CoPd (P-6m2), (11-20) surface, 5.3 Å film by DFT-PBEsol (remark: doubtful) => spin polarisation near the Fermi level -74.42 %
monoclinic Cl<sub>4</sub>MgTl<sub>2</sub>(001) slab (C2/m), 15.1 Å slab by DFT-HSE06 => valence band maximum below the vacuum level 6.77 eV